Computed values

Calculations on InMgCu₂Ag₂Sc₂ (space group P4̄m2, No. 115) with r2SCAN+SOC yield a density of states within about 0.2 eV of the Fermi level of 0.513 states/eV per atom.
With HSE06, we obtain for ZnCd₅S₂Te₄ (space group Cm, No. 8) a shortest distance from Zn to its first shell of neighbours of 2.359 Å and a longest distance from Zn to its first shell of neighbours of 2.359 Å.
In the lab, unstrained CdSiP2 (chalcopyrite, I-42d) shows a hole mass of 0.7 m_e. With LDA, we obtain for chalcopyrite CdSiP₂ (+1.5% (001) biaxial strain, out-of-plane dimension fixed) a hole mass (harmonic mean over directions) of 0.242 m_e.
Calculations on Al₃Rh₂Fe (space group P4/mmm, No. 123) ([100]–[001] shear strain: +1.8%) with WC yield a computed band gap of 0.00 eV.
Calculations on Au7Ag2 (space group P-31m) with HSE06 yield a volume of 17.6 Å³/atom.
With PBEsol+DMFT, we obtain for CuClI (space group P1̄, No. 2) (uniaxial strain ε = +1.5% along [100]) a computed band gap of 0.00 eV.
With LDA, we obtain for AlCo₅NbTi (space group Pmm2, No. 25) an energy of formation of -0.40 eV/atom.
Calculations on MnS₅F (space group C2, No. 5) with SCAN+rVV10 yield a density of states within about 0.2 eV of the Fermi level of 0.281 states/eV per atom, a spin polarisation near the Fermi level of 28.25 % and a largest spin moment on one atom of 3.934 μB.
With MN15-L, we obtain for VSi₂C₃ (space group Cmc2₁, No. 36) (Cmc21 ordering, 33% unlike pairs) a density of states within about 0.4 eV of the Fermi level of 0.266 states/eV per atom.
Calculations on ordered Sc₀.₆Ga₀.₄N (space group I4̄m2, No. 119) with PBEsol yield a mean electron mass of 0.82 m_e.
With HSE06, we obtain for ordered Mg₀.₅Zn₀.₅In₂Se₄ (space group R3m, No. 160) an energy of formation of -0.73 eV/atom.
With PBEsol, we obtain for NiCoZr₂Sb₂ (space group P4̄m2, No. 115) (using the Zr₂CoNiBi₂ cell parameters) an elastic constant C33 of 210.4 GPa, an elastic constant C44 of 56.02 GPa, a Poisson's ratio (Hill average) of 0.254, a longitudinal speed of sound in a polycrystal of 5.001 km/s, a transverse speed of sound in a polycrystal of 2.870 km/s and an elastic Debye temperature of 352.5 K.
Calculations on ZnSnSe₂ (space group P3m1, No. 156) with r2SCAN+D3(BJ) (remark: doubtful) yield a mean electron mass of 0.44 m_e.
With HSE06, we obtain for ordered Mg₀.₅Cd₀.₅MnTe₂ (space group R3m, No. 160) (remark: not the ground state) a density of 4.656 g/cm³, a mean distance to the nearest neighbour of 2.789 Å, a lattice constant a of 4.579 Å, a lattice constant c of 44.62 Å and a mean distance from the Cd site to its 4 nearest neighbours of 2.830 Å.
With MACE-MPA-0 (machine-learned potential), we obtain for CuPtZr₄ (space group I422, No. 97) a lowest optical phonon at the zone centre (negative if imaginary) of 85.69 cm⁻¹.
Calculations on Ir₆NbHf (space group Fm3̄m, No. 225) with MS1 yield a density of states within about 0.2 eV of the Fermi level of 0.517 states/eV per atom.
Calculations on ordered In₀.₅Al₀.₅BP₂ (space group P3m1, No. 156) (-1.5% (0001) biaxial strain) with HSE06 (remark: doubtful) yield a computed band gap of 0.26 eV.
Calculations on MnZrSb (space group P4/nmm, No. 129) with WC (remark: doubtful: it includes the strain energy of another functional's geometry) yield an energy of formation of -0.34 eV/atom.
With HSE06, we obtain for Ni₉FeHf₂ (space group P4/mmm, No. 123) a volume of 12.2 Å³/atom.
Calculations on Ga5PAs4 (space group Imm2) (+3% biaxial strain in the (001) plane) with LDA yield a volume of 22.5 Å³/atom.
Calculations on BAl₄As₄Sb (space group I4̄m2, No. 119) with PET-OMat-S (machine-learned potential) yield a shear modulus (Hill average) of 37.76 GPa, a Young's modulus (Hill average) of 95.91 GPa, an elastic constant C11 of 121.5 GPa, an elastic constant C12 of 31.67 GPa, an elastic constant C13 of 51.26 GPa and an elastic constant C33 of 114.7 GPa.
With r2SCAN+SOC, we obtain for Hf4Se7Te (space group P3m1) a density of states within about 0.4 eV of the Fermi level of 0.164 states/eV per atom.
With r²SCAN, we obtain for YCo2Zn (space group Pmma) a density of states within about 0.2 eV of the Fermi level of 0.521 states/eV per atom, a spin polarisation near the Fermi level of -16.58 % and a largest spin moment on one atom of 1.810 μB.
Calculations on scheelite-type BaMoO4 (space group I41/a) (-1.5% uniaxial strain along [100]) with PBEsol (remark: doubtful) yield a mean electron mass of 2.40 m_e.
Calculations on W₃Ta (space group Immm, No. 71) with PBEsol yield an energy of formation of -0.09 eV/atom.
With HSE06+D3, we obtain for Nb₂S₉ (space group C2/c, No. 15) a volume of 23.2 Å³/atom.
With r²SCAN, we obtain for HfLaNO₂ (space group Pmma, No. 51) (2.5 GPa) a volume of 13.8 Å³/atom.
Calculations on ordered CuNbSe₀.₅S₂.₅ (space group Cm, No. 8) with SevenNet-0 (machine-learned potential) yield a bulk modulus of 76 GPa.
Calculations on Pb₂ZnFeO₆ (space group R3, No. 146) with LDA+U yield a net moment of 0.42 μB/atom.
With PET-OMat-S (machine-learned potential), we obtain for Pt₁₃Cr₃ (space group Amm2, No. 38) (remark: not the ground state; without LO-TO splitting) a top optical phonon of 210 cm-1.
With r2SCAN+D3(BJ), we obtain for AgAuCl4 (space group C2/m) (remark: doubtful: two programs disagree under rev-vdW-DF2) a lattice constant b of 6.405 Å.
Calculations on TaTl₂CsSe₄ (space group I4̄2m, No. 121) with GAM yield an energy of formation of -0.66 eV/atom.